We ran r²SCAN+rVV10 on rescaled PBEsol geometries on F atom adsorption on the (100) surface of Cu (space group Fm-3m) (unreconstructed vicinal (9 -1 1) surface, steps along [011], terrace width 11.4 Å, one F per 7.6 Å of step length, F at a mid-terrace site coordinated to 4 terrace Cu) (remark: not checked against measurements) and found that its energy relative to the most stable terrace site is 0.00 eV. When H atom adsorption on the (0001) surface of Ru (space group P6$_{3}$/mmc) ((01-19) vicinal, no reconstruction, step B (close-packed, triangular microfacet), alternating A/B steps, average terrace width 10.5 Å, H* in a mid-terrace hcp hollow, CN = 3 (terrace Ru), 1 H/8.1 Å of step) is calculated with RPBE on rescaled PBEsol geometries (remark: not checked against measurements), the energy relative to the most stable terrace site is 0.08 eV.